Calculated properties

We ran DFT-PBE on AuCoMg4Li2 [R-3m] (uniaxially strained by -1.2% along [0001]) and found that its density of states within about 0.2 eV of the Fermi level is 0.529 states/eV per atom.
We ran DFT-PBE on LiPtGe2 [Pnnm] and found that its density of states within about 0.2 eV of the Fermi level is 0.319 states/eV per atom.
When TiCsOSe [Pmm2] (lattice fixed to that of RbTiOSe) is calculated with DFT-PBEsol, the density of states within about 0.2 eV of the Fermi level is 0.530 states/eV per atom, the mean Fermi velocity is 2.055 10⁵ m/s, the spin polarisation near the Fermi level is 81.32 % and the largest spin moment on one atom is 0.639 μB.
When AlAgCoTi [P4mm] ((001) biaxial strain, ε = -1.2%) is calculated with DFT-PBEsol, the density of states within about 0.2 eV of the Fermi level is 0.882 states/eV per atom, the energy relative to the unstrained cell is 1.421 meV/atom and the mean in-plane stress, positive in tension is -1.357 GPa.
When In8CdFe [C222] (shear strain of +5.4% between the [010] and [100] directions) is calculated with DFT-PBE, the density of states within about 0.2 eV of the Fermi level is 0.566 states/eV per atom, the spin polarisation near the Fermi level is -29.28 % and the largest spin moment on one atom is 1.725 μB.
When rocksalt lutetium monoselenide is calculated with PBE+D3, the density of states within about 0.2 eV of the Fermi level is 0.469 states/eV per atom and the mean Fermi velocity is 8.705 10⁵ m/s.
We ran PBEsol+D3(BJ) on AgBiGe2P4 [I-4] and found that its density of states within about 0.2 eV of the Fermi level is 0.161 states/eV per atom.
When IrRu3 [R-3m] is calculated with DFT-PBEsol, the density of states within about 0.2 eV of the Fermi level is 0.968 states/eV per atom, the mean Fermi velocity is 6.302 10⁵ m/s, the Drude plasma energy (mean over directions) is 9.696 eV, the Drude plasma energy (in the basal plane) is 10.02 eV, the Drude plasma energy (along c) is 9.012 eV and the resistivity times mean free path, ρλ (mean over directions) is 3.978 10⁻¹⁶ Ω m².
We ran LDA (VWN) on W2Al [Fmmm] and found that its density of states within about 0.2 eV of the Fermi level is 0.542 states/eV per atom and its mean Fermi velocity is 5.607 10⁵ m/s.
We ran PBE+D3(BJ) on TaWS2Se2 [P-6m2] and found that its density of states within about 0.2 eV of the Fermi level is 0.450 states/eV per atom, its Drude plasma energy (mean over directions) is 1.884 eV, its Drude plasma energy (in the basal plane) is 2.265 eV, its Drude plasma energy (along c) is 0.625 eV, its resistivity times mean free path, ρλ (mean over directions) is 31.62 10⁻¹⁶ Ω m² and its resistivity times mean free path, ρλ (in the basal plane) is 21.74 10⁻¹⁶ Ω m².
When BiRuO3 [R3c] is calculated with DFT-PBEsol, the density of states within about 0.2 eV of the Fermi level is 0.618 states/eV per atom.
When B2 CuPd [Pm-3m] is calculated with revPBE (remark: doubtful), the density of states within about 0.2 eV of the Fermi level is 0.657 states/eV per atom.
We ran DFT-PBEsol on WNb [Cmmm] (lattice fixed to that of VW) and found that its density of states within about 0.2 eV of the Fermi level is 0.471 states/eV per atom and its mean Fermi velocity is 9.684 10⁵ m/s.
When MnCoNi6 [P4/mmm] is calculated with WC, the density of states within about 0.2 eV of the Fermi level is 1.167 states/eV per atom, the spin polarisation near the Fermi level is -59.13 % and the largest spin moment on one atom is 3.168 μB.
When SnCuLu [P6_3mc] ((10-10) biaxial strain, ε = -0.8%) is calculated with vdW-DF-C09, the density of states within about 0.2 eV of the Fermi level is 0.159 states/eV per atom, the energy relative to the unstrained cell is 1.519 meV/atom and the mean in-plane stress, positive in tension is -1.542 GPa.
We ran DFT-PBEsol on NbZrLaKO6 [F-43m] (pressure: 2.5 GPa) and found that its density of states within about 0.2 eV of the Fermi level is 0.238 states/eV per atom.
When Rh3AgPt [R3m] is calculated with r²SCAN+rVV10, the density of states within about 0.2 eV of the Fermi level is 1.433 states/eV per atom.
When Au2LiNaGe2 [Imm2] ((100) biaxial strain, ε = +0.8%) is calculated with PBE+D3, the density of states within about 0.2 eV of the Fermi level is 0.267 states/eV per atom.
We ran DFT (LDA) on BiCd3NAs2 [P-6m2] and found that its density of states within about 0.2 eV of the Fermi level is 0.252 states/eV per atom.
When MgCuPBr [P4/mmm] is calculated with PBE+D3, the density of states within about 0.2 eV of the Fermi level is 0.580 states/eV per atom and the mean Fermi velocity is 4.368 10⁵ m/s.
We ran DFT-PBE on SnTiS4 [Cmmm] (lattice fixed to that of HfSnS4) (remark: doubtful) and found that its density of states within about 0.2 eV of the Fermi level is 0.203 states/eV per atom.
When Zn2CaSb2 [P-3m1] (pressure: 6 GPa) is calculated with DFT (LDA) (remark: doubtful), the density of states within about 0.2 eV of the Fermi level is 0.051 states/eV per atom.
We ran TPSS on Sn2In2AuSb [R3m] ((0001) biaxial strain, ε = -1.2%) and found that its density of states within about 0.2 eV of the Fermi level is 0.404 states/eV per atom.
We ran DFT (LDA) on ReWS4 [P-6m2] and found that its density of states within about 0.2 eV of the Fermi level is 0.587 states/eV per atom.
We ran SCAN on TiPbS3 [Pm-3m] and found that its density of states within about 0.2 eV of the Fermi level is 0.227 states/eV per atom.
We ran DFT-r2SCAN on GaCu2Ag [P4/mmm] ((001) in-plane biaxial strain of +3%, no out-of-plane cell relaxation) and found that its density of states within about 0.2 eV of the Fermi level is 0.274 states/eV per atom, its mean Fermi velocity is 10.70 10⁵ m/s and its mean in-plane stress, positive in tension is 6.753 GPa.
We ran DFT-r2SCAN on AgPd3Zn4 [R-3m] (at 6 GPa) and found that its density of states within about 0.2 eV of the Fermi level is 0.341 states/eV per atom.
We ran DFT-r2SCAN on MgCu [Pm-3m] (shear strain of +1.5% between the [001] and [110] directions) and found that its density of states within about 0.2 eV of the Fermi level is 0.276 states/eV per atom, its mean Fermi velocity is 12.06 10⁵ m/s, its energy relative to the unstrained cell is 0.589 meV/atom and its shear stress is 0.924 GPa.
When a sheet of MnPTe3 is calculated with DFT (LDA), the density of states within about 0.2 eV of the Fermi level is 0.913 states/eV per atom and the spin polarisation near the Fermi level is -55.31 %.
We ran DFT-PBEsol on MnP-type PtGe [Pnma] and found that its density of states within about 0.2 eV of the Fermi level is 0.250 states/eV per atom.
When a sheet of MoReSe4 (on the lattice of MoReS4) is calculated with DFT-PBEsol, the density of states within about 0.2 eV of the Fermi level is 0.391 states/eV per atom.
We ran DFT-PBE on Al4Ni3Pt [P4/mmm] and found that its density of states within about 0.2 eV of the Fermi level is 0.413 states/eV per atom.